Calculated properties

## Cu2HgSiTe3Se in Cm, #8, Eu(Hg)
r2SCAN+rVV10 with HSE06 band edges results
unpaired electrons (charge 0): 7

## MgRu2O6 in P42/mnm, #136, (110) face, 2 O termination above O
r²SCAN results
moment within spheres of topmost atoms (Ru): 1.09 μB

## TiGeO4 in I-4m2, #119, (101) face, O termination above Ti, from the bulk band edges
HSE06 results
ionization potential: 8.1 eV

## K2Te3 in Pnma, #62, F(Te), site 4c at 0.24 0.25 0.79, in the growth that favours it most
r2SCAN+rVV10 with HSE06 band edges results
formation energy with Fermi level at valence band top (charge +1): 1.17 eV
formation energy with Fermi level at valence band top (charge 0): 1.46 eV
formation energy with Fermi level at valence band top (charge -1): 2.03 eV
formation energy with Fermi level at valence band top (charge -2): 3.42 eV
formation energy with Fermi level at valence band top (charge -3): 4.84 eV